Compound & Space group & System & Functional & Instantaneous on-site magnetic moment along a single axis from dynamical mean-field theory applied to the frontier bands [μ_B] \\
\hline
SrRu$_{2}$O$_{6}$ & P$\bar{3}$1m, #162 & u: 2.3, j: 0.28, bands: r2scan, kelvin: 600 & r2SCAN+DMFT on the frontier bands at 600 K with U = 2.3 eV and J = 0.28 eV & 2.85 \\
CuAl2O4 & Fd-3m & bands: r2scan, kelvin: 600 & r2SCAN+DMFT on the frontier bands at 600 K & 1 \\